Simulation summary

Crystal  Space group  System  Method  Remark  Result
NiPtF6  R-3  neutral Cu interstitial (Cu_{i}), 32-atom cell  SCAN  -  net spin moment of the cell 7 μB; largest spin moment on one atom 1.729 μB
YGa3Al2(11-20) surface  P-3m1  11.3 Å film  PBEsol  -  work function 4.21 eV
Cu2Al3  P-3m1  -  vdW-DF2  -  density of states within about 0.4 eV of the Fermi level 0.273 states/eV per atom
Nb2V2CN3  P3m1  (11-20) surface, 5.8 Å film  HSE06  -  net moment 0.40 μB per atom
Rb2NaRuF6  Fm-3m  (110) surface, 9.0 Å film  HSE06  -  largest spin moment on one atom 0.737 μB
LaTiSb2(101) surface  P4/nmm  11.9 Å film  PET-MAD-S 1.6 (machine-learned potential)  -  surface energy 0.93 J/m²
RbTlS(110) surface  C2/m  16.8 Å film  HSE06  -  electron affinity 2.02 eV
Mg5NiZn4(110) surface  P4/mmm  4.5 Å film  WC  doubtful: it includes the strain energy of another functional's geometry  surface energy 1.06 J/m²
Ba3SrAu4Sn4  C2/m  -  PET-MAD-S 1.6 (machine-learned potential)  -  bulk modulus 45 GPa
ZrNbCN  Pmm2  neutral Zr vacancy (next to 4 C and 2 N), 32-atom cell  LDA  -  density of states within about 0.4 eV of the Fermi level 0.315 states/eV per atom
USb2O6  C2/m  neutral O vacancy (V_{O}) (next to 1 Sb), 36-atom cell  HSE06+D3(BJ)  -  computed widest gap near the Fermi level 1.356 eV; computed gap between filled and empty levels 1.300 eV
Ba2BiNbO6  I4/m  substitutional Zr impurity at the Nb site (Zr_{Nb}), 1 in 4  AM05  doubtful: it includes the strain energy of another functional's geometry  substitution energy -0.08 eV
FeCo3Ge  Cmcm  -  HSE06  -  density of states within about 0.2 eV of the Fermi level 0.172 states/eV per atom; spin polarisation near the Fermi level 32.69 %; largest spin moment on one atom 3.257 μB
In5GaP4Sb2  Cm  substitutional Mg impurity at the In site (Mg_{In}) (site 2 of 5), 1 in 15  LDA  doubtful: it includes the strain energy of another functional's geometry  substitution energy -0.10 eV
Cs2TlVSe4  I-42m  -  MACE-MPA-0 (machine-learned potential)  -  volume 37.0 Å³ per atom
Hf2CBi(11-20) surface  P6_3/mmc  8.5 Å film  AM05  doubtful: it includes the strain energy of another functional's geometry  surface energy 1.84 J/m²